First-principles data

[RPBE] silver monoxide (P42/mmc, No. 131): single-crystal elastic constant C13 = 77.67 GPa, single-crystal elastic constant C33 = 173.7 GPa, single-crystal elastic constant C44 = 7.44 GPa, Voigt-Reuss-Hill Poisson ratio ν_VRH = 0.438, v_L (polycrystal) = 3.975 km s⁻¹, transverse sound velocity v_t of the polycrystalline aggregate = 1.318 km s⁻¹
[GGA-PBE] Re2SeTe3 (P3m1, No. 156) (remark: doubtful): total magnetic moment per atom = 0.23 μ_B/atom